Simulation summary

Sr<sub>2</sub>TiPbO<sub>6</sub> (space group P4/mmm) / GGA-PBEsol / incompressibility: 136 GPa